According to HSE06 (partly with r2SCAN force constants) + T-matrix, substitutional H on the O site in α-Ga₂O₃ [No. 167] (charge state +1) (remark: not checked against measurements; the defect's scattering is probably a little low; a charged defect's resonance can depend on the cell's size) has a lowest phonon scattering resonance frequency (sharp or broad) from phase-shift analysis of 3.3 THz. At the r2SCAN + T-matrix level, an interstitial P atom in 4H-SiC (4H polytype, charge state +1) (remark: not checked against measurements; the defect's scattering is probably a little low; a charged defect's resonance can depend on the cell's size) shows a lowest phonon scattering resonance frequency (sharp or broad) from phase-shift analysis of 5.3 THz. At the r2SCAN + T-matrix level, substitutional Cr on the Ga site in 3C-GaP (defect charge -1, spin magnetic moment 4 μ_B) (remark: not checked against measurements; the defect's scattering is probably a little low; a charged defect's resonance can depend on the cell's size; leaves out scattering by the defect's spin or reorientation; rough, as its electronic state depends on the k-points) shows a lowest phonon scattering resonance frequency (sharp or broad) from phase-shift analysis of 1.3 THz. According to HSE06 (partly with r2SCAN force constants) + T-matrix, substitutional Co on the In site in rhombohedral ZnInGaO₄ [No. 160] (modeled as ordered, net defect charge +1 e, total spin 1/2) (remark: not checked against measurements; the defect's scattering is probably a little low; a charged defect's resonance can depend on the cell's size; leaves out scattering by the defect's spin or reorientation; the change in the bonds probably reaches beyond the atoms calculated; the real, disordered material conducts heat much less well) has a lowest phonon scattering resonance frequency (sharp or broad) from phase-shift analysis of 2.7 THz. At the PBEsol (partly with r2SCAN force constants) + T-matrix level, interstitial Mg in zinc-blende BP [F-43m] (charge +2) (remark: not checked against measurements; from a small supercell, whose images affect the defect strongly) shows a lowest phonon scattering resonance frequency (sharp or broad) from phase-shift analysis of 11 THz. At the HSE06 (partly with r2SCAN force constants) + T-matrix level, substitutional Ti on the B site in c-BN (charge state +1) (remark: not checked against measurements; the defect's scattering is probably a little low; a charged defect's resonance can depend on the cell's size; from a small supercell, whose images affect the defect strongly) shows a lowest phonon scattering resonance frequency (sharp or broad) from phase-shift analysis of 6.7 THz. At the PBEsol (partly with r2SCAN force constants) + T-matrix level, substitutional Bi on the Al site in corundum (Al₂O₃) (charge-neutral) (remark: not checked against measurements) shows a lowest phonon scattering resonance frequency (sharp or broad) from phase-shift analysis of 2.7 THz. According to HSE06 (partly with r2SCAN force constants) + T-matrix, an interstitial Cu atom in zinc blende AlP [No. 216] (charge state +1) (remark: not checked against measurements; the defect's scattering is probably a little low; a charged defect's resonance can depend on the cell's size) has a lowest phonon scattering resonance frequency (sharp or broad) from phase-shift analysis of 2.5 THz. According to r2SCAN + T-matrix, an interstitial Ti atom in Si-I (defect charge +1, spin magnetic moment 3 μ_B) (remark: not checked against measurements; leaves out scattering by the defect's spin or reorientation) has a lowest phonon scattering resonance frequency (sharp or broad) from phase-shift analysis of 7.1 THz. At the r2SCAN + T-matrix level, an interstitial Zn atom in rock salt MgO (charge state +2) (remark: not checked against measurements; the defect's scattering is probably a little low; a charged defect's resonance can depend on the cell's size) shows a lowest phonon scattering resonance frequency (sharp or broad) from phase-shift analysis of 2.7 THz. According to PBEsol (partly with r2SCAN force constants) + T-matrix, Ir on Ge's site in diamond-cubic Ge [Fd-3m] (charge -1) (remark: not checked against measurements; rough, as its electronic state depends on the k-points; the host's gap nearly or wholly closes in this functional; the force constants are rough; sensitive to a small gap between the defect's levels) has a lowest phonon scattering resonance frequency (sharp or broad) from phase-shift analysis of 0.74 THz. At the HSE06 (partly with r2SCAN force constants) + T-matrix level, substitutional H on the P site in zinc blende InP [No. 216] (neutral charge state, relaxed off-site H, interstitial-vacancy-like configuration) (remark: not checked against measurements) shows a lowest phonon scattering resonance frequency (sharp or broad) from phase-shift analysis of 1.5 THz. According to r2SCAN + T-matrix, substitutional C on the O site in monoclinic HfO₂ [No. 14] (threefold-coordinated O site, charge state +4, C relaxed off-site into an interstitial–vacancy-like configuration) (remark: not checked against measurements; the defect's scattering is probably a little low; a charged defect's resonance can depend on the cell's size; the host's anharmonic force constants fit less well than usual) has a lowest phonon scattering resonance frequency (sharp or broad) from phase-shift analysis of 3.0 THz. According to r2SCAN + T-matrix, P on O's site in bixbyite In2O3 [Ia-3] (charge +5, P relaxed off the site, like an interstitial beside a vacancy) (remark: not checked against measurements; the defect's scattering is probably a little low; a charged defect's resonance can depend on the cell's size; rough, as an atom is too loosely held to be harmonic) has a lowest phonon scattering resonance frequency (sharp or broad) from phase-shift analysis of 0.79 THz. At the PBEsol (partly with r2SCAN force constants) + T-matrix level, substitutional Ga on the In site in zinc blende InAs [No. 216] (charge-neutral) (remark: not checked against measurements; the host's gap nearly or wholly closes in this functional) shows a lowest phonon scattering resonance frequency (sharp or broad) from phase-shift analysis of 2.2 THz. According to HSE06 (partly with r2SCAN force constants) + T-matrix, Nb on a lattice site in diamond (C) (defect charge -1, spin magnetic moment 2 μ_B) (remark: not checked against measurements; leaves out scattering by the defect's spin or reorientation; from a small supercell, whose images affect the defect strongly) has a lowest phonon scattering resonance frequency (sharp or broad) from phase-shift analysis of 4.9 THz.